crystal & system & theory & remark & result \\
\hline
(100) face of silicon, 2×1 reconstructed and covered with one hydrogen per dimer atom, after gaining 2.5 HCl units per square nanometer & recoil ejection of SiHCl2 from the surface, kick along the outward normal to the group SiHCl2 as a whole, which has 1 Si-Si bond to the surface and whose Si lies 1.08 Å below the highest atom, 1.18 nm² cell at 0 K, one trajectory after a recoil of 4.356 eV & r2SCAN molecular dynamics & - & Δr$_{max}$ of the slab atoms as the ejected SiHCl$_2$ comes clear 0.31 Å \\
α-quartz SiO2(0001) with 9.7 geminal silanols per nm² & recoil ejection of Si(OH)2 from the surface, kick along the outward normal to the group Si(OH)2 as a whole, which has 2 Si-O bonds to the surface and whose Si lies 1.00 Å below the highest atom, 1.44 nm² cell at 0 K, one trajectory after a recoil of 17.04 eV & r2SCAN molecular dynamics & may be off, as the trajectory didn't conserve energy well & Δr$_{max}$ of the slab atoms as the ejected SiO(OH)$_2$ comes clear 2.08 Å \\
H-terminated Si$_{0.5}$Ge$_{0.5}$(100)-(2×1) (one H per dimer atom) after addition of 3.3 HF per nm² & recoil ejection of SiF3 from the surface, kick along the outward normal to the group SiF3 as a whole, which has 1 Si-Ge bond to the surface and whose Si lies 1.40 Å below the highest atom, 1.22 nm² cell at 0 K, one trajectory after a recoil of 4.517 eV & r2SCAN molecular dynamics & - & Δr$_{max}$ of the slab atoms as the ejected SiF$_3$ comes clear 0.82 Å \\